formula; system; functional; remark; result
N(CH3)3_ads → CH3N(CH2)CH3_ads + H_ads on aluminum-terminated theta-phase CuAl2(001); -; rev-vdW-DF2; this method missed its lab check; "E_TS − E_IS, with the adsorbed reactant as initial state 1.46 eV; apparent activation barrier, referenced to the gas-phase reactant 0.48 eV"
incorporated water (one molecule, as H2O or two hydroxyls) in amorphous In-Ga-Zn-O with [In]:[Ga]:[Zn] = 4:1:1; at a site beside a void where it rests at charge 0 as two hydroxyls, with O bonded to Zn at 2.08 Å, In at 2.26 Å, In at 2.26 Å, and O bonded to In at 2.09 Å, In at 2.17 Å, Fermi level at the conduction band minimum, against water vapour; DD-PBE0; "a learned potential made the glass; not checked against measurements, and a related check on crystals missed; without dispersion; one site in one model"; energy of formation for charge state 0 -0.83 eV
an isolated pair of neutral S and Ni atoms; lowest electronic state found, head-on collision, by centre-of-mass energy; scalar-relativistic r2SCAN; not checked against measurements; "closest-approach distance at 1 eV 1.482 Å; closest-approach distance at 3 eV 1.426 Å; closest-approach distance at 10 eV 1.297 Å; closest-approach distance at 30 eV 1.112 Å; closest-approach distance at 100 eV 0.877 Å; closest-approach distance at 300 eV 0.684 Å"
clean molybdenum (110) surface; ethanethiol adsorbed, lateral cell area: 1.12 nm²; transition-state theory on optB88-vdW//r2SCAN+rVV10; not checked against measurements; "Arrhenius parameter E_a of molecular desorption at 250 °C 1.60 eV; decadic logarithm of the molecular desorption rate constant in s⁻¹ at 150 °C -1.7; decadic logarithm of the molecular desorption rate constant in s⁻¹ at 250 °C 1.9; decadic logarithm of the molecular desorption rate constant in s⁻¹ at 350 °C 4.4; decadic logarithm of the molecular desorption rate constant in s⁻¹ at 450 °C 6.1"
4H-silicon carbide; vacancy on Si's site, 4H structure at 300 K, h site of the Si sublattice, defect charge +2, 1 × 10^20 defects per cm³, scattering by free carriers omitted, single-mode RTA; HSE06 (partly with r2SCAN force constants) + T-matrix and Boltzmann transport; "the same calculation in r2SCAN missed its lab check on dopants that give free carriers; the defect's scattering is probably a little low; the change in the bonds probably reaches beyond the atoms calculated; from a small supercell, whose images affect the defect strongly; a lower structure may have been missed; this charge state may not be the stable one"; "cut-off frequency below which phonon modes account for 50% of the lattice heat conduction 2.4 THz; phonon MFP Λ at κ_cum/κ_L = 50% 1800 nm"
hydroxylated monoclinic HfO2(-111), with 2.3 terminal OH, 2.3 bridging OH and 2.3 H2O per nm²; etch step *Hf + *OH + HF(g) + NH3(g) → *Hf-F + H2O(g) + NH3(g) (HF turning OH into H2O, with NH3 as the proton's relay), 1.31 nm² cell; HSE06-D3(BJ)//r2SCAN+rVV10; "not checked against measurements; the product is barely a minimum"; energy change from the separated reactants to the products as adsorbed, desorption not included -1.98 eV
gas-phase conversion of NbCl5 to Nb(SiH3)Cl4 via silylation by Si2H6 with release of SiH3Cl; -; CCSD(T)//ωB97X-D3(BJ); not checked against measurements; ΔH of reaction at 298 K 1.6 kJ/mol
In-doped layered hexagonal AlN (8.33% of cation sites, layers held flat); epitaxially strained to the (0001) plane of the wurtzite phase at +2% biaxial strain, single Al44In4N48 SQS; r2SCAN+rVV10; not checked against measurements; "lattice constant a 3.201 Å; c 4.409 Å"
isolated osmium adatom at an A step on Os(0001); -; DFT-PBEsol; the same calculation in r2SCAN+rVV10 missed its lab check on barriers; "energy barrier for adatom hops across the upper terrace 0.920 eV; energy barrier for hops parallel to the step, at its lower edge 1.851 eV; descent saddle-point energy for the exchange mechanism, relative to the upper-edge adsorption site 1.045 eV; ΔE_ES for the exchange mechanism, E_TS(descent) − E_TS(terrace) -0.141 eV"
the gas-phase reaction Sr(dmp)2 → Sr(dmp) + dmp; dmp: 3-dimethylaminopropyl; a collision-limit estimate on PBE0-D3(BJ); not checked against measurements; "upper limit of log10 k∞ (k∞ in s⁻¹) at 200 °C -4.9; upper limit of log10 k∞ (k∞ in s⁻¹) at 300 °C -0.4; upper limit of log10 k∞ (k∞ in s⁻¹) at 400 °C 2.8"
InMe3 adsorbed on hydroxylated monoclinic ZrO2(-111), with 4.5 bridging OH per nm²; adsorbed without dissociation, 0.75/nm²; RPA+rSE@PBEsol//r2SCAN+rVV10; "not checked against measurements; a bond of the surface opens"; E_slab+ads − E_slab − E_ads,free -1.28 eV
gaseous PCl2(OtBu); name: (tert-butoxy)dichlorophosphine; ωB97X-D3(BJ); -; E_ZPE 3.575 eV
normal Ga-O bond near the interface of a-Al2O3 on a-In3GaZn2O8; 0.4 Å into the amorphous Al2O3 from interface 1, total charge 0, reaction: Ga-O + H2 → Ga-H + H-O; RPBE + transition-state theory with a kT/h prefactor; "one path at one site in one model; not checked against measurements"; "log10 of the ZPE-corrected forward rate constant in s⁻¹ at 125 °C -5.7; log10 of the ZPE-corrected forward rate constant in s⁻¹ at 400 °C 2.2"
amorphous Si3N4 surface with 4.3 NH2 and 4.3 NH groups per nm²; In atom (bonded to 3 C, and to N of the surface) of intact adsorbed InMe3, surface coverage 0.86 nm⁻²; PBEsol ΔSCF on r2SCAN+rVV10 geometries; "its lab check passed, but had no case like this; one small patch, and a learned potential made the glass; the surface is metastable, as it has a lower form; its calibration, in a metal, may not carry over; at best metastable, as a reacted form is lower"; In 3d5/2 binding energy (referenced to the vacuum level of the adsorbate-free surface, calibrated to one measured line) 447.85 eV
a-Al2O3 (7.2 OH/nm²); inhibitor layer of butylphosphonic acid (bound by BuPO3H2 + OH* → PC4H10O3* + H2O), 1.11 nm² surface unit cell, packing density 0.9 molecules/nm²; r2SCAN+rVV10; "one patch of a glass that a learned potential made; the slab has a lower form"; "mean surface-adsorbate O-Al bond length 1.96 Å; mean Bader charge of the largest adsorbed fragment of a molecule -0.90 e; change in the cell's dipole moment from the uninhibited surface (positive if its positive end points outward) 0.39 e Å"
w-ZnO with 2.08% Si and 2.08% compensating vacancies on the cation sublattice; fully relaxed, single Zn46SiO48 SQS, single domain; DFT (LDA); not checked against measurements; "elastic modulus C11 205 GPa; elastic modulus C12 126 GPa; elastic modulus C13 113 GPa; elastic modulus C33 223 GPa; elastic modulus C44 37 GPa"
detachment of CH3N(CH3)CH2C(CH3)O from the Ni adatom of Ni(CH3N(CH3)CH2C(CH3)O)* on Ni(111), with CH3N(CH3)CH2C(CH3)O remaining on the surface; -; harmonic transition-state theory on rev-vdW-DF2; "this method missed its lab check on barriers; close to its periodic image, so may depend on the cell's size"; "decadic logarithm of the forward rate coefficient in s⁻¹ at 200 °C 3.7; decadic logarithm of the forward rate coefficient in s⁻¹ at 300 °C 4.9; decadic logarithm of the forward rate coefficient in s⁻¹ at 400 °C 5.8; log10 of the reverse rate coefficient in s⁻¹ per surface site at 300 °C, for unit coverages of the reacting species 9.7"
gas-phase dissociative ionization e⁻ + WPhCl5 → WCl5 + Ph⁺ + 2 e⁻; -; r2SCAN-D4//ωB97X-D3(BJ); not checked against measurements; 0 K thermochemical limit for the reaction 9.76 eV
H_i near the m-HfO2(001)/a-SiO2 interface; on the a-SiO2 side, 0.9 Å from interface 1, bonds: 1 O at charge +1, 1 Si at charge -1; DFT-HSE06; "one site in one model; this method missed its lab check; includes rebonding"; configuration coordinate displacement ΔQ for the +1/-1 transition 13.5 amu^½ Å
wurtzite gallium nitride; nearest-neighbor Sc_Ga–V_N pair, N↑ − N↓ equivalent to 1 μB at q = 0 and 2 μB at q = -1; r2SCAN + one-dimensional multiphonon theory with HSE06 coupling; "the spin is unsure; one charge would lose its carrier to a band; such values missed their lab check badly, and real capture can be far faster"; direct multiphonon electron capture cross-section at 300 K, charge state 0 8.3e-21 cm²
thermal-mode ALD Ir on Ir(111) (precursor: IrH(PF3)4, co-reactant: (CH3)3CNH2); doses: 10 Pa for 2 s then 100 Pa for 10 s, with 5 s purges; a mean-field microkinetic model on RPBE//rev-vdW-DF2 (worse than guessing on published processes); "this model missed its lab check; no growth of Ir, with solid C favoured; that may be false, as this functional puts deposition too far uphill"; "net Ir deposition per ALD cycle at 300 °C 0.00 atoms/nm²; net Ir deposition per ALD cycle at 400 °C 0.00 atoms/nm²"
Cl-terminated Si(001)-(2×1); neutral Te atom on Si's site, 2.36 nm² slab cell; RPBE//r2SCAN+rVV10; "r2SCAN+rVV10 missed its lab check; includes a rearrangement of the surface"; "ΔE_seg (L9 → L1, surface layer), <0 favourable -0.95 eV; E(layer 3, under a dimer row) − E(layer 9) -0.10 eV"
single In adatom on monolayer h-BN; unreacted adsorbed state; rev-vdW-DF2; the same calculation in r2SCAN+rVV10 missed its lab check; energy released on adsorbing a free atom from vacuum (positive if exothermic) 0.29 eV
reaction 1/2 Rh(s) + N2O(g) → 1/2 RhO2(s) + N2(g); -; RPBE//rev-vdW-DF2; not checked against measurements; "ZPE-uncorrected reaction energy (electronic energies only) -1.31 eV; Gibbs free energy of reaction at 200 °C and 1 bar partial pressure of each gas -1.25 eV; Gibbs free energy of reaction at 300 °C and 1 bar partial pressure of each gas -1.23 eV; Gibbs free energy of reaction at 400 °C and 1 bar partial pressure of each gas -1.21 eV"